A Mo interstitial ($\mathrm{Mo_{i}}$) in GaAs (M$_{tot}$ = 2 μ_B at q = +2, M$_{tot}$ = 1 μ_B at q = +1) was studied in HSE06 (remark: such barriers missed their lab check, and real ones can be far lower), where its Marcus barrier for conduction-band electron capture by the +2 charge state equals 1.06 eV and its non-radiative hole-capture barrier by Marcus theory, starting from charge state +1 equals 0.07 eV.
P on Si's site next to interstitial O in β-Si3N4 (P63/m) (net spin 0 μB at charge +1 and 1 μB at charge 0, in a metastable form at charge 0) was studied in HISS (remark: the pair isn't bound at some charges; the carrier changes its orbital on the way; such barriers missed their lab check, and real ones can be far lower), where its Marcus barrier for conduction-band electron capture by the +1 charge state equals 0.01 eV, its ΔE$_b$ for hole capture, q = 0 (classical, from potential energy curves along the configuration coordinate) equals 1.23 eV and its non-radiative hole-capture barrier by Marcus theory, starting from charge state 0 equals 1.23 eV.
The O–Pt complex ($\mathrm{O_{i}}$–$\mathrm{Pt_{Si}}$) in Si (M$_{tot}$ = 1 μ_B at q = +1, M$_{tot}$ = 0 μ_B at q = 0) was studied in r²SCAN (remark: one charge would lose its carrier to a band; such barriers missed their lab check, and real ones can be far lower), where its Marcus barrier for conduction-band electron capture by the +1 charge state equals 1.45 eV, its ΔE$_b$ for hole capture, q = 0 (classical, from potential energy curves along the configuration coordinate) equals 0.03 eV and its non-radiative hole-capture barrier by Marcus theory, starting from charge state 0 equals 0.03 eV.
Within HSE06, the H–C complex ($\mathrm{H_{i}}$–$\mathrm{C_{O}}$) in ordered Hf$_{0.5}$Zr$_{0.5}$O$_2$ (Pc, monoclinic) (O site, 2 Hf + 2 Zr neighbours at a mean 2.19 Å, net moment 1 μB at charge 0 and 0 μB at charge -1, metastable form at charge 0) (remark: one charge is never the lowest (negative U); the host also self-traps holes; such barriers missed their lab check, and real ones can be far lower) is found to have a non-radiative hole-capture barrier by Marcus theory, starting from charge state -1 of 0.46 eV.
Within DD-r2SCAN, the vacancy–Zn complex (VIn–ZnIn) in bixbyite In$_2$O$_3$ (In sites: CN = 6 to O, d$_{avg}$ = 2.18 Å, and CN = 6 to O, d$_{avg}$ = 2.19 Å, M = 0 μB (q = -2), 1 μB (q = -3), metastable at q = -2) (remark: one charge is never the lowest (negative U); a lower electronic state was found; the pair isn't bound at some charges; one vibration describes it poorly; from an extrapolated curve; such barriers missed their lab check, and real ones can be far lower) is found to have a Marcus barrier for conduction-band electron capture by the -2 charge state of 0.49 eV.
A Sb atom occupying a Ga lattice site (SbGa) in GaP (M$_{tot}$ = 0 μ_B at q = +2, M$_{tot}$ = 1 μ_B at q = +1) was studied in HISS (remark: such barriers missed their lab check, and real ones can be far lower), where its Marcus barrier for conduction-band electron capture by the +2 charge state equals 0.63 eV, its ΔE$_b$ for hole capture, q = +1 (classical, from potential energy curves along the configuration coordinate) equals 0.92 eV and its non-radiative hole-capture barrier by Marcus theory, starting from charge state +1 equals 0.88 eV.
Within HSE06, C on O's site next to Si on Hf's site in monoclinic HfO2 (P21/c) (on the O site with 4 Hf neighbours at a mean 2.20 Å, net spin 0 μB at charge +2 and 1 μB at charge +1, in a metastable form at charge +2) (remark: it has rearranged away from the named sites; one charge is never the lowest (negative U); such barriers missed their lab check, and real ones can be far lower) is found to have a Marcus barrier for conduction-band electron capture by the +2 charge state of 0.84 eV.
Within DD-r2SCAN, the H–As complex ($\mathrm{H_{i}}$–$\mathrm{As_{Si}}$) in 4H-SiC (k-type Si site, M = 0 μB (q = +2), M = 1 μB (q = +1), metastable structure at q = +2) (remark: one charge is never the lowest (negative U); the pair isn't bound at some charges; one vibration describes it poorly; from an extrapolated curve; such barriers missed their lab check, and real ones can be far lower) is found to have a Marcus barrier for conduction-band electron capture by the +2 charge state of 0.00 eV and a non-radiative hole-capture barrier by Marcus theory, starting from charge state +1 of 0.01 eV.